Calculated properties

crystal; symmetry; system; experimental value; theory; result
Ti2MoCN2; Imm2, #44; -; -; PBEsol; formation enthalpy -1.22 eV atom⁻¹
Zr3Ag3Hg2; Pmm2, #25; at 8 GPa; -; PBE; volume per atom 19.0 Å3/atom
ZnSiO3; Pnma, #62; -; ZnSiO3 (phase not stated): formation enthalpy = -1260 kJ/mol (298 K); MACE-MPA-0 (machine-learned potential); formation enthalpy -2.14 eV atom⁻¹
delafossite CuInO2; R-3m, #166; +2.25% biaxial strain in the (0001) plane; -; r2SCAN; calculated min. direct gap 1.123 eV